Simulation summary

At the DFT-PBEsol level, the 33° asymmetrical (-7 7 -2)//(-5 5 -6) grain boundary of CuAl₂ (θ phase) (remark: not checked against measurements; may depend on the cell's size) shows a grain boundary energy of 0.56 J/m².
At the HSE06 + Boltzmann transport with a constant mean free path level, YNiAl (No. 189) (r2SCAN-optimized geometry) (remark: not checked against measurements) shows a transverse orbital magnetoresistance Δρ/ρ (averaged over three axes, with field times mean free path at 100 T nm) of 1.9 %, a transverse orbital magnetoresistance Δρ/ρ (averaged over three axes, with field times mean free path at 1000 T nm) of 50 %, a longitudinal orbital magnetoresistance Δρ/ρ (averaged over three axes, with field times mean free path at 100 T nm) of 0.93 % and a longitudinal orbital magnetoresistance Δρ/ρ (averaged over three axes, with field times mean free path at 1000 T nm) of 21 %.
At the RPBE level, Zn segregant at the Σ11 (113)[1-10] STGB in fcc Cu (one impurity atom per 0.85 nm²) (remark: only its sign in r2SCAN was checked against measurements) shows a Rice-Wang change in the work of separation per solute atom (negative if embrittling) (solute at its most stable site on either fracture surface) of -0.20 eV.
According to PBE0-D3(BJ)/SMD//B3LYP-D4 with no outer waters, the aqueous equilibrium [Y(H2O)8]³⁺ + C2H3O2⁻ ⇌ [Y(C2H3O2)(H2O)6]²⁺ + 2 H2O (ligand, in any protonation state: acetate) (remark: the same calculation in ωB97M-V/SMD missed its lab check; the method's mean absolute error on like measurements is 8.8 log units) has a log10 of the binding constant at 25 °C of 7.9.
According to DFT-r2SCAN, InGaZnO4 (R3m) with Sn on 25% of the Zn sites (3.1×10²¹ cm⁻³) (crystal with Ga and Zn in separate layers, periodic array of neutral dopants, at the undoped r2SCAN lattice) (remark: not checked against measurements) has a mean linear lattice strain if the cell were freed of 1.318 %, a lattice strain along c if the cell were freed of 2.855 %, a lattice strain perpendicular to c if the cell were freed of 0.549 %, a linear lattice strain per dopant density of 4.30 Å³ and a calculated change in the band gap from the dopants' lattice strain alone of -0.191 eV.
At the r2SCAN+rVV10 level, the etch reaction ZnO(s) + 2 CH3COOH(g) → Zn(CH3COO)2(g) + H2O(g) of crystalline ZnO (P63mc) shows an overall reaction energy per atom removed of 0.89 eV.
According to ωB97M(2) with measured sublimation enthalpies and rev-vdW-DF2's formation energy of the solid, the reaction Ti(C6H6)2(g) + 3/2 [AlCl3]2(g) + 9/2 H2(g) → Al3Ti(s) + 2 C6H6(g) + 9 HCl(g) (remark: the same calculation in ωB97M-V missed its lab check) has a reaction enthalpy at 298 K of 9.70 eV.
According to DFT-HSE06, a Sn-on-Sb substitution (Sn_Sb) in aluminum antimonide (charge state -1) has an on-site force constant of Sn (in any direction) of 9.8 eV/Å².
According to transition-state theory on r2SCAN+rVV10, the reaction ethanedithiol → C2H5S2* + H* (by S-H scission, opening one of the surface's Si-O bonds; ethanedithiol = 1,2-ethanedithiol) on SiOCH model surface of methylated a-SiO₂ (2.8 Si-CH₃/nm², 1.4 OH/nm²) (lateral cell area 1.45 nm², under 10 Pa of gas) (remark: this method missed its lab check on sticking probabilities; one patch of a glass that a learned potential made; the product can fall back, so it assumes a further step that takes 1 s; the slab may have a lower form) has a log10 of the net rate per site in s⁻¹, ignoring competing reactions (150 °C) of -10.6, a log10 of the net rate per site in s⁻¹, ignoring competing reactions (250 °C) of -11.1, a log10 of the net rate per site in s⁻¹, ignoring competing reactions (350 °C) of -11.5 and a log10 of the net rate per site in s⁻¹, ignoring competing reactions (450 °C) of -11.7.
At the rev-vdW-DF2 level, (CH3)3CN adsorbed on Al-terminated Al3Ta(110) shows a net Bader charge on the adsorbate of -1.56 e, a work function change on adsorption (one adsorbate per 1.4 nm²) of -0.29 eV and a highest harmonic wavenumber of the adsorbate of 3005 cm-1.
At the ωB97M-V/SMD//B3LYP-D4 level, the second transition state in the aqueous cleavage of the Sn-O bond of Sn(OH)3-OZn(OH)(H2O)2 (a cluster model of an oxide of In, Ga, Zn or Sn, such as IGZO or ITO) by HCl (3 further explicit waters, etchant at 1 mol/L, its parts already together, a path on which the metal first binds the new group; at this point: Sn-O breaks) shows a Sn-O Wiberg bond order (bond to the leaving group) of 0.08, an intrinsic atomic orbital charge on the central Sn of 1.83 e and an intrinsic atomic orbital charge on the leaving O of -1.10 e.
At the scalar-relativistic r2SCAN level, a pair of neutral Sb and Ba atoms in vacuum (lowest-lying electronic state obtained) shows a highest occupied orbital energy (2.4 Å apart) of -3.67 eV and a highest occupied orbital energy (2.6 Å apart) of -3.46 eV.